Na₂VO₃ [Cmc2₁], with the lattice vectors of Na₂SiO₃
functional: DFT (PBEsol)
total magnetic moment per atom: 0.17 μ_B/atom

YCo2Pb2 [I4/mmm]
functional: r2SCAN meta-GGA
total magnetic moment per atom: 0.52 μ_B/atom

B2 CoFe [Pm-3m]
functional: RPBE
total magnetic moment per atom: 2.29 μ_B/atom
observed: saturation moment per atom 2.4 μB (nearly complete atomic order)

Hf18Co5Sn3Si [Pm]
functional: DFT (PBE)
total magnetic moment per atom: 0.00 μ_B/atom

Cr4C3N [Pm-3m]
functional: DFT (PBE)
remark: not the ground state
total magnetic moment per atom: 0.68 μ_B/atom

TiVO₄ [I4̄m2], I4̄m2 symmetry prior to optimization
functional: r2SCAN meta-GGA
total magnetic moment per atom: 0.17 μ_B/atom

CrSBr, sheet, -2.4% uniaxial strain in its plane, at right angles to a shortest lattice vector
functional: PBEsol+U
total magnetic moment per atom: 1.00 μ_B/atom

Co₆SnGeC₂ [P4/mmm]
functional: PW91
total magnetic moment per atom: 0.21 μ_B/atom

Ba₂TaRuO₆ [P4/mmm], ε_[100] = -2%, uniaxial
functional: r2SCAN meta-GGA
total magnetic moment per atom: 0.11 μ_B/atom

NiCr₂Se₄ [Fd3̄m], ε_[001] = +1.5%, uniaxial
functional: DFT (PBEsol)
remark: doubtful
total magnetic moment per atom: 0.63 μ_B/atom

D023 MnPd₃, spin-polarized, FM
functional: PW91
total magnetic moment per atom: 1.17 μ_B/atom

MnFeAs [P6̄2m]
functional: r2SCAN meta-GGA
total magnetic moment per atom: 1.60 μ_B/atom